First-principles data

With optB88-vdW, we obtain for GdTe$_3$ (gadolinium tritelluride) (space group Cmcm) (remark: the magnetic order is undecided) a highest magnetic moment on any atom of 6.93 μB, a μ_0M_s of 0.00 T and an absolute value of the spin polarization at E$_F$ of 0.00 %.
Calculations on La4WSi5O18 (space group P1) with DFT (r2SCAN) yield a highest magnetic moment on any atom of 0.72 μB and a μ_0M_s of 0.06 T.
Calculations on Ba$_9$Ca$_{17}$MnO$_{27}$ (space group P3m1) with r2SCAN0 (remark: the magnetic order is undecided) yield a highest magnetic moment on any atom of 4.42 μB and a μ_0M_s of 0.07 T.
With hybrid DFT (HSE06), we obtain for Ni$_2$GeO$_4$ (nickel orthogermanate) (space group Fd-3m) a highest magnetic moment on any atom of 1.71 μB, a μ_0M_s of 0.00 T and an energy gain of the FM state over the most stable alternative spin configuration of -2 meV per magnetic atom. Experiment gives Ni2GeO4 (Fd-3m) an ordered moment of 2.2 μB (spinel, for Ni, neutron diffraction).
With r2SCAN+rVV10, we obtain for β-LaYbS$_3$ a highest magnetic moment on any atom of 0.74 μB, a μ_0M_s of 0.00 T, an absolute value of the spin polarization at E$_F$ of 0.00 % and an energy gain of the FM state over the most stable alternative spin configuration of -17 meV per magnetic atom.
With r2SCAN+U, we obtain for hedenbergite (CaFeSi$_2$O$_6$) a highest magnetic moment on any atom of 3.48 μB, a μ_0M_s of 0.00 T and an energy gain of the FM state over the most stable alternative spin configuration of -2 meV per magnetic atom.
With PBE0, we obtain for Ag$_7$ZnAu$_8$F$_{32}$ (space group I422) a highest magnetic moment on any atom of 0.07 μB and a μ_0M_s of 0.02 T.
Calculations on Mg$_3$Ni$_3$MnO$_8$ (space group R-3m) with r2SCAN+U yield a highest magnetic moment on any atom of 2.66 μB, a μ_0M_s of 0.24 T and an energy gain of the FM state over the most stable alternative spin configuration of -10 meV per magnetic atom.
Calculations on Co$_4$GaGe$_3$ (space group R3) with DFT (r2SCAN) yield a highest magnetic moment on any atom of 0.89 μB, a μ_0M_s of 0.36 T, an absolute value of the spin polarization at E$_F$ of 100 % and an energy gain of the FM state over the most stable alternative spin configuration of 16 meV per magnetic atom.
With DFT (r2SCAN), we obtain for Mg$_{15}$TaSi$_{16}$O$_{48}$ (space group Cm) (remark: the magnetic order is undecided) a highest magnetic moment on any atom of 0.34 μB, a μ_0M_s of 0.02 T and an energy gain of the FM state over the most stable alternative spin configuration of 0.0 meV per magnetic atom.
With r2SCAN+U, we obtain for Cu3Co3Te2O12 (space group I213) a highest magnetic moment on any atom of 2.59 μB, a μ_0M_s of 0.16 T and an energy gain of the FM state over the most stable alternative spin configuration of -9 meV per magnetic atom.
Calculations on Fe$_5$Ni$_6$Ga (space group Immm) with DFT (r2SCAN) yield a highest magnetic moment on any atom of 3.02 μB, a μ_0M_s of 1.56 T, an absolute value of the spin polarization at E$_F$ of 48 % and an energy gain of the FM state over the most stable alternative spin configuration of 52 meV per magnetic atom.
With DFT (r2SCAN), we obtain for BaMn$_3$O$_6$ (space group Pnma) a highest magnetic moment on any atom of 3.16 μB, a μ_0M_s of 0.00 T and an energy gain of the FM state over the most stable alternative spin configuration of -58 meV per magnetic atom.
Calculations on Co$_3$Te$_8$ (space group R-3) with DFT (r2SCAN) (remark: the magnetic order is undecided) yield a highest magnetic moment on any atom of 0.57 μB, a μ_0M_s of 0.04 T, an absolute value of the spin polarization at E$_F$ of 88 % and an energy gain of the FM state over the most stable alternative spin configuration of 3 meV per magnetic atom.
Calculations on ThFe$_2$Al (space group Pmma) with DFT (r2SCAN) yield a highest magnetic moment on any atom of 2.57 μB, a μ_0M_s of 0.00 T, an absolute value of the spin polarization at E$_F$ of 0.00 % and an energy gain of the FM state over the most stable alternative spin configuration of -15 meV per magnetic atom.
With DFT (r2SCAN), we obtain for PuMoC2 (space group Pnma) a highest magnetic moment on any atom of 3.92 μB, a μ_0M_s of 0.00 T, an absolute value of the spin polarization at E$_F$ of 0.00 % and an energy gain of the FM state over the most stable alternative spin configuration of -60 meV per magnetic atom.
With DFT (r2SCAN), we obtain for Ba$_3$Co$_{10}$O$_{17}$ (space group R-3m) (remark: the magnetic order is undecided) a highest magnetic moment on any atom of 2.72 μB, a μ_0M_s of 0.13 T, an absolute value of the spin polarization at E$_F$ of 42 % and an energy gain of the FM state over the most stable alternative spin configuration of -49 meV per magnetic atom.
Calculations on Au$_8$Sc$_7$NbS$_{16}$ (space group C2/m) with DFT (r2SCAN) yield a highest magnetic moment on any atom of 1.04 μB, a μ_0M_s of 0.00 T and an energy gain of the FM state over the most stable alternative spin configuration of -9 meV per magnetic atom.
With DFT (r2SCAN), we obtain for Rh3B (space group Cmcm) a highest magnetic moment on any atom of 0.43 μB, a μ_0M_s of 0.31 T, an absolute value of the spin polarization at E$_F$ of 4 % and an energy gain of the FM state over the most stable alternative spin configuration of 6 meV per magnetic atom.
With r2SCAN+rVV10, we obtain for Th$_5$Bi$_3$ (space group P6$_3$/mcm) (remark: the magnetic order is undecided) a highest magnetic moment on any atom of 0.14 μB, a μ_0M_s of 0.06 T, an absolute value of the spin polarization at E$_F$ of 30 % and an energy gain of the FM state over the most stable alternative spin configuration of 3 meV per magnetic atom.
With DFT (r2SCAN), we obtain for La$_3$PtGe$_3$ (space group Imm2) (remark: the magnetic order is undecided) a highest magnetic moment on any atom of 0.10 μB, a μ_0M_s of 0.04 T and an absolute value of the spin polarization at E$_F$ of 30 %.
Calculations on UFeIr$_2$ (space group P4/mmm) with DFT (r2SCAN) yield a highest magnetic moment on any atom of 2.82 μB, a μ_0M_s of 0.28 T and an absolute value of the spin polarization at E$_F$ of 77 %.
With r2SCAN+rVV10, we obtain for Mn$_3$Pd$_5$Sn$_2$ (space group R-3m) a highest magnetic moment on any atom of 4.23 μB, a μ_0M_s of 0.63 T, an absolute value of the spin polarization at E$_F$ of 6 % and an energy gain of the FM state over the most stable alternative spin configuration of -13 meV per magnetic atom.
With DFT (r2SCAN), we obtain for NbMoO4 (space group Cmmm) a highest magnetic moment on any atom of 1.44 μB, a μ_0M_s of 0.00 T, an absolute value of the spin polarization at E$_F$ of 0.00 % and an energy gain of the FM state over the most stable alternative spin configuration of -85 meV per magnetic atom.
With r2SCAN+rVV10, we obtain for Ag$_8$Cu$_8$Zn$_8$Sn$_7$IrSe$_{32}$ (space group C2) a highest magnetic moment on any atom of 0.29 μB, a μ_0M_s of 0.00 T, an absolute value of the spin polarization at E$_F$ of 0.00 % and an energy gain of the FM state over the most stable alternative spin configuration of -13 meV per magnetic atom.
Calculations on MnBe$_7$Sn$_8$Sb$_{16}$ (space group I-4) with DFT (r2SCAN) yield a highest magnetic moment on any atom of 4.18 μB, a μ_0M_s of 0.00 T and an energy gain of the FM state over the most stable alternative spin configuration of -28 meV per magnetic atom.
Calculations on V$_4$Al$_5$ (space group C2/m) with DFT (r2SCAN) yield a highest magnetic moment on any atom of 1.61 μB, a μ_0M_s of 0.00 T and an absolute value of the spin polarization at E$_F$ of 0.00 %.
With r2SCAN+U, we obtain for BaCu2V2O8 (space group I-42d) a highest magnetic moment on any atom of 0.66 μB, a μ_0M_s of 0.00 T and an energy gain of the FM state over the most stable alternative spin configuration of -21 meV per magnetic atom.
With r2SCAN+rVV10, we obtain for FeNbO4 (space group C2/m) a highest magnetic moment on any atom of 3.80 μB, a μ_0M_s of 0.00 T and an energy gain of the FM state over the most stable alternative spin configuration of -131 meV per magnetic atom.
Calculations on Gd$_3$Cu$_2$ZnSb$_4$ (space group I-42d) with DFT (r2SCAN) (remark: the magnetic order is undecided) yield a highest magnetic moment on any atom of 7.11 μB, a μ_0M_s of 0.39 T, an absolute value of the spin polarization at E$_F$ of 20 % and an energy gain of the FM state over the most stable alternative spin configuration of -9 meV per magnetic atom.
Calculations on Mn$_{24}$ClF$_{47}$ (space group P1) with r2SCAN+U yield a highest magnetic moment on any atom of 4.27 μB, a μ_0M_s of 0.00 T and an energy gain of the FM state over the most stable alternative spin configuration of -18 meV per magnetic atom.
With r2SCAN+rVV10, we obtain for Pb$_{31}$VSe$_{32}$ (space group Pm-3m) (remark: the magnetic order is undecided) a highest magnetic moment on any atom of 2.66 μB, a μ_0M_s of 0.02 T and an energy gain of the FM state over the most stable alternative spin configuration of -1 meV per magnetic atom.